With r2SCAN+rVV10, we obtain for a surface Ti atom (bonded to 8 Si, and to S of the adsorbate; level with the adsorbate-free surface's top heavy atom) beside intact adsorbed MeSH on bare C54-TiSi2(001) (coverage 0.64 per nm²) (remark: the thin slab distorts; the surface is metastable, as it has a lower form) a Ti-Si bond length (min) of 2.56 angstrom, a max. Ti-Si bond distance of 2.89 angstrom and a bond length between surface Ti and adsorbate S of 2.57 angstrom.